DFT results

1. ordered BaZr0.5Ti0.5N2 in P4mm, No. 99, (001) in-plane biaxial strain of +2.4%, no out-of-plane cell relaxation: LDA strain energy Es 17.76 meV per atom, average in-plane stress (tensile positive) 6.905 GPa
2. Ti3Cu4 in I4/mmm, No. 139, -2% equibiaxial strain in (001): PET-OMat-S (machine-learned potential) strain energy Es 6.751 meV per atom, average in-plane stress (tensile positive) -3.797 GPa
3. NaSr2AcTe2Se2 in P2/m, No. 10, uniaxial strain ∥ [010]: +3%, transverse dimensions constant: r2SCAN strain energy Es 6.672 meV per atom, uniaxial stress (+ tensile, − compressive) 2.046 GPa
4. Cd2HgSe3 in Cc, -0.75% biaxial strain in the (001) plane: r2SCAN strain energy Es 0.844 meV per atom, average in-plane stress (tensile positive) -0.626 GPa
5. ordered Cs0.5K0.25Rb0.25CaSb in I4mm, No. 107, uniaxial strain ∥ [100]: -1.5%, transverse dimensions constant: LDA strain energy Es 1.164 meV per atom, uniaxial stress (+ tensile, − compressive) -0.643 GPa
6. RbAu3Si in R3m, No. 160, +0.5% equibiaxial strain in (11-20): PBEsol strain energy Es 0.309 meV per atom, average in-plane stress (tensile positive) 0.435 GPa
7. cubic diamond (C), under +1.5% shear between [110] and [001]: LCBOP (force field) strain energy Es 2.332 meV per atom, τ_shear 8.976 GPa
8. LiSb3O4Cl2 in Amm2, No. 38, +2% equibiaxial strain in (100): PBEsol strain energy Es 5.219 meV per atom, average in-plane stress (tensile positive) 2.439 GPa